First-principles data

With DFT (r2SCAN), we obtain for the (11-20) surface of NbPtCu (P-6m2) (4.3 Å film) a specific surface energy of 2.14 J/m2.
With DFT (r2SCAN), we obtain for a (110)-oriented surface of Ru3Ti2Y (P4/mmm, tetragonal) (6.6 Å film) a specific surface energy of 2.17 J/m2.